{"compound": "cubic K2O3Sn2", "system": "(111) in-plane biaxial strain of +1.6%", "method": "r2SCAN+D3(BJ)", "computed Eg [eV]": 1.49}